First-principles data

Crystal  Case  Method  Remark  sum of net atomic Bader charges over the adsorbate [e]  Adsorption-induced work function shift Δφ [eV]  ω_max of the adsorbate (harmonic) [1/cm]
SiH₃ on N(CH₃)₂-precovered Mo(321) (3.6 N(CH₃)₂/nm²)  1.11 nm² surface supercell  rev-vdW-DF2  an adsorbed state may be short-lived  -0.71  0.08  2024